{"compound": "PtNi2Ga(100) surface", "space_group": "I-4m2, No. 119", "system": "5.6 Å thick layer", "method": "HISS", "density of electronic states g(E) within roughly 0.2 eV on either side of the Fermi level [states/eV per atom]": 0.457}
{"compound": "Au2Cu3", "system": "(001)-oriented slab, about 15 Å thick, with silver in place of the outermost gold", "method": "HSEsol+SOC", "density of electronic states g(E) within roughly 0.2 eV on either side of the Fermi level [states/eV per atom]": 0.215}